First-principles data

monoclinic WO3 (space group P21/c) (+2% uniaxial strain along [100], other dimensions held) was studied in GGA-PBE (remark: doubtful), where its directionally averaged hole effective mass (harmonic mean) equals 1.670 m_0. In2 O8 P1 V1 (space group #38) (+1.2% equibiaxial strain in (001)) was studied in MS2, where its directionally averaged hole effective mass (harmonic mean) equals 1.603 m_0. willemite-II Si3N4 (space group #220) was studied in GGA-PBEsol (remark: doubtful), where its directionally averaged hole effective mass (harmonic mean) equals 1.287 m_0. Within r²SCAN, Mo1 O6 W1 (space group #35) (remark: doubtful) is found to have a directionally averaged hole effective mass (harmonic mean) of 1.734 m_0. Within r²SCAN, a sheet of MoSe2 (+2.25% biaxial strain in its plane) is found to have a directionally averaged hole effective mass (harmonic mean) of 2.226 m_0, a strain-induced change in total energy of 13.54 meV per atom and a mean normal membrane stress (tension positive) of 3.012 N/m. ilmenite-type ZnTiO3 was studied in DFT-LDA, where its directionally averaged hole effective mass (harmonic mean) equals 1.440 m_0. La1 Mg1 Mo1 Na1 O6 (space group #216) was studied in revTPSS (remark: doubtful), where its directionally averaged hole effective mass (harmonic mean) equals 1.522 m_0. Ge5STe4 (space group Cm) (+2.4% biaxial strain in the (001) plane, other dimensions held) was studied in GGA-PBEsol (remark: doubtful), where its directionally averaged hole effective mass (harmonic mean) equals 0.155 m_0. Within DFT-LDA, Br6 Cs2 Mg1 Pb1 (space group #25) is found to have a directionally averaged hole effective mass (harmonic mean) of 0.258 m_0. Within DFT-LDA, C5 Si4 Sn1 (space group #119) (+1.5% equibiaxial strain in (100)) (remark: doubtful) is found to have a directionally averaged hole effective mass (harmonic mean) of 0.544 m_0. Ca1 I2 (space group #58) was studied in PBEsol+D3(BJ), where its directionally averaged hole effective mass (harmonic mean) equals 0.609 m_0. N8 Sn5 Ti1 (space group #216) was studied in GGA-PBEsol (remark: doubtful), where its directionally averaged hole effective mass (harmonic mean) equals 0.855 m_0. Within GGA-PBEsol, NaBeAs (space group F-43m) is found to have a directionally averaged hole effective mass (harmonic mean) of 0.210 m_0. Within r²SCAN, Cd1 O8 Zn7 (space group #38) (keeping the MgZn7O8 lattice) is found to have a directionally averaged hole effective mass (harmonic mean) of 0.470 m_0. As1 Li5 O1 (space group #216) was studied in PBE+D3(BJ), where its directionally averaged hole effective mass (harmonic mean) equals 0.201 m_0. Cu1 Ga1 O4 Si1 (space group #12) was studied in GGA-PBEsol (remark: doubtful: the gap is so narrow that the bands may be inverted), where its directionally averaged hole effective mass (harmonic mean) equals 3.637 m_0. B1 MgTe was studied in GGA-PBE, where its directionally averaged hole effective mass (harmonic mean) equals 0.447 m_0. Au3 Rb1 S2 (space group #12) (under uniaxial strain of -2.25% in the [010] direction) was studied in r²SCAN (remark: doubtful), where its directionally averaged hole effective mass (harmonic mean) equals 0.376 m_0 and its strain-induced change in total energy equals 7.347 meV per atom. F4 Se1 (space group #19) was studied in PBE+D3(BJ), where its directionally averaged hole effective mass (harmonic mean) equals 1.442 m_0. Within LAK, Mg3 S8 Zn5 (space group #6) is found to have a directionally averaged hole effective mass (harmonic mean) of 0.626 m_0. Within GGA-PBE, Ba1 In2 O5 Sr1 (space group #9) (under uniaxial strain of +1.5% in the [100] direction) (remark: doubtful) is found to have a directionally averaged hole effective mass (harmonic mean) of 0.759 m_0. Hf1 Li8 O6 (space group #148) was studied in GGA-PBEsol, where its directionally averaged hole effective mass (harmonic mean) equals 1.225 m_0. K1 Na1 Nb1 O6 Sb1 (space group #216) ((110) biaxial strain, ε∥ = +3%, ε⊥ = 0) was studied in GGA-PBEsol (remark: doubtful), where its directionally averaged hole effective mass (harmonic mean) equals 1.505 m_0. Within MS2, Ga1 N5 Sc2 Y2 (space group #160) (-2% equibiaxial strain in (0001)) is found to have a directionally averaged hole effective mass (harmonic mean) of 0.511 m_0.